First-principles data

NbMo$_6$N$_4$ [#12] / r²SCAN / ρ 9.29 g/cm3 / ΔE vs. competing phases 75 meV atom⁻¹ / cohesive energy 5.85 eV/atom / DOS at the Fermi level 0.42 per eV per atom
RbTcN2 [Cmce] / r²SCAN / net magnetic moment μ 0.00 μB/atom
NaTaS2 [P-6m2], (0001) surface / r²SCAN (remark: may be polar) / surface energy σ 1.05 J/m^2
TaO(PO4) [P4/n], temperature: 300 / r2SCAN+rVV10 / LTC in the direction of easiest heat flow at room temperature from the phonon Boltzmann equation at the r2SCAN level 13.72 W m-1 K-1 / average lattice thermal conductivity κ$_L$ at room temperature without isotope scattering (Boltzmann transport equation, r2SCAN) 12.61 W m-1 K-1 / four-phonon (4ph) share of scattering among the phonons responsible for heat transport at room temperature from the Peierls–Boltzmann equation in r2SCAN 8.0 % / MFP below which phonons contribute 50% of κ$_{lat}$ at room temperature (r²SCAN, BTE) 37.2 nm / lattice thermal conductivity κ$_a$ at room temperature from r2SCAN BTE calculations 13.72 W m-1 K-1 / r2SCAN lattice thermal conductivity κ$_L$ in the b direction at room temperature from the phonon Boltzmann equation 13.72 W m-1 K-1
delta′-LiAl3 [Pm-3m] / r2SCAN, from the optical spectrum / free-carrier plasma frequency ω$_p$ 8.83 eV
RuPS [#14] / HSE06, on the structure from r2SCAN+rVV10, of the electrons alone, at long wavelengths / birefringence at the HSE06 level 0.236 / n$_{HSE06}$ 3.563
ordered Mg$_{0.25}$Zn$_{0.75}$O [#221], temperature: 300 / Boltzmann equation in the hybrid HSE06 / direction-averaged lattice thermal conductivity κ$_{lat}$ at room temperature from the HSE06 phonon BTE 12.43 W m-1 K-1 / lowest principal lattice thermal conductivity (LTC) at room temperature from an HSE06 phonon BTE calculation 12.43 W m-1 K-1 / max-to-min anisotropy ratio of the phonon thermal conductivity at room temperature from HSE06 BTE calculations 1.00 / average fractional linewidth Γ/ω at room temperature from the HSE06 phonon BTE 4.20 % / wave-like tunneling fraction of κ$_L$ at room temperature from the Boltzmann transport equation with HSE06 5.00 %
copper antimony ditelluride (CuSbTe$_2$) [#62] / r²SCAN / net magnetic moment μ 0.00 μB/atom
CdZnSnTe$_4$ [#82], carriers: holes, per-atom: 0.1 / r²SCAN / r2SCAN-calculated critical temperature for superconductivity at a hole doping level of 0.1 per atom 0.4 K / superconducting critical temperature T$_c$ at a hole doping of 0.1 per atom (anisotropic theory, r2SCAN) 0.4 K / electron-phonon coupling strength calculated with r2SCAN at a hole concentration of 0.1 per atom 0.43 / logarithmic average frequency of the Eliashberg function α²F(ω) from r2SCAN with 0.1 doped holes per atom 6.2 meV
TiTa$_{17}$C$_9$ [#160] / r²SCAN / net magnetic moment μ 0.00 μB/atom
Dy$_3$Ga$_2$Sn$_3$ [#189], (10-10) surface plane / r²SCAN / WF 3.77 eV
CuPd$_3$O$_4$ [#53], temperature: 300 / HSE / τ$_{4ph}$⁻¹/τ$_{tot}$⁻¹ for heat-carrying phonons at room temperature (HSE06, Boltzmann equation) 7.0 % / mean free path above which phonons carry half of the heat at room temperature (Boltzmann transport, HSE06) 201.8 nm / HSE06 isotope effect P = κ$_{pure}$/κ$_{nat}$ − 1 on the lattice thermal conductivity at room temperature 9.3 %